Computed values

Crystal	Method	Theoretical density [g/cc]	Mean nearest-neighbour distance [Å]	Cell length a [Å]	Average of the 12 shortest interatomic distances from the As site [Å]
cubic antiperovskite Mg$_3$NAs	r²SCAN	3.618	2.276	4.204	2.973